formula & symmetry & case & method & remark & result & experiment \\
\hline
B1-MoN & Fm-3m & - & HSE06 & doubtful: it includes the strain energy of another functional's geometry & total energy with respect to the P63/mmc structure 480.9 meV/atom & - \\
triclinic Al5GaN5As & P1 & +1.2% isotropic strain within the (001) plane & r²SCAN+D3(BJ)-ATM & - & calculated minimum direct band gap 1.425 eV & - \\
tetragonal TaMnNiRh & I-4m2 & +1.5% [001] uniaxial strain, lateral dimensions fixed & PBEsol & - & average nearest-neighbor distance ⟨d_NN⟩ 2.640 Å; minimum distance from Rh to its nearest neighbors 2.640 Å; maximum distance from Rh to its first-shell neighbors 2.675 Å & - \\
monoclinic C2HgN2S2 & C2/m & - & r²SCAN+D3(BJ) & - & formation energy per atom 0.21 eV atom⁻¹ & formation enthalpy = 48 kcal/mol (thiocyanate, single crystal) \\
rhombohedral Zn2SnGeO6 & R3 & - & HSE06@PBE & - & calculated band gap 3.31 eV & - \\
tetragonal Lu2AsO2 & I4/mmm & - & WC & doubtful: it includes the strain energy of another functional's geometry & formation energy per atom -2.67 eV atom⁻¹ & - \\
monoclinic BaPbAl4O8 & Pm & - & PBEsol & - & formation energy per atom -2.84 eV atom⁻¹ & - \\
SiGe & P4322 & - & rSCAN & doubtful: it includes the strain energy of another functional's geometry & formation energy per atom 0.01 eV atom⁻¹ & - \\
PrSCl & P4/nmm & +3.6% shear strain between [110] and [001] & PBEsol & doubtful & elastic strain energy 2.910 meV/atom & - \\
La4GeAsSe2 & P2/m & - & PBEsol & - & average volume per atom 28.3 Å^3/atom & - \\
BiGaO2S & P4mm & - & PBEsol & - & m_e* 0.29 m_e & - \\
tetragonal CdSe & P42/mnm & +1.5% isotropic strain within the (100) plane & r2SCAN & - & calculated band gap 1.10 eV & unstrained CdSe (P63mc): band gap = 1.74 eV (300 K) \\
cubic ZnSe2 & Fm-3m & - & SevenNet-l3i5 (machine-learned potential) & - & average volume per atom 20.9 Å^3/atom & - \\
monoclinic Li2CdGeSe3Te & Cm & - & GW (G0W0@r²SCAN) & - & calculated band gap 2.41 eV & - \\
hexagonal Y6NiGe2 & P-62m & -1% isotropic strain within the (10-10) plane & HSE06 & - & calculated band gap 0.00 eV & - \\
trigonal NiAgSn6 & P3 & - & r2SCAN & - & density of states within about 0.4 eV of the Fermi energy 0.424 states/eV per atom; configurational energy (R-3 ordering taken as zero) 14.98 meV/atom & - \\
tetragonal HfNiGe & P4/nmm & - & r2SCAN & - & density of states within about 0.2 eV of the Fermi energy 0.413 states/eV per atom & - \\
triclinic CdSnGe2P3As & P1 & - & r2SCAN & - & reflectance R at λ = 589 nm 40.14 %; real part of the complex refractive index at 589 nm 3.899; k at 589 nm 1.433; real part of the complex refractive index at 193 nm 1.248; k at 193 nm 2.462 & - \\
hexagonal FeCo4Pt & P6/mmm & shear strain of +4.5% between the [0001] and [11-20] directions & PBEsol & - & net magnetic moment μ 1.62 Bohr magnetons per atom & - \\
monoclinic C6H14S5 & C2 & at 3 GPa & r²SCAN+D3(BJ) & - & calculated band gap 3.76 eV & - \\
HgBe2SeTe2 & C222 & - & MACE-MPA-0 (machine-learned potential) & - & formation energy per atom -0.14 eV atom⁻¹ & - \\
trigonal Cd3Zn3Se5Te & P3m1 & -0.8% isotropic strain within the (0001) plane & r2SCAN & - & average volume per atom 26.5 Å^3/atom & - \\
rhombohedral Cd2SbCl & R3m & in the unit cell of Cd2AsCl & TPSS & - & density of states within about 0.2 eV of the Fermi energy 0.188 states/eV per atom; average Fermi velocity 4.977 10⁵ m/s & - \\
C2H2BClF3N & P-1 & - & rev-vdW-DF2 & - & calculated band gap 4.58 eV & - \\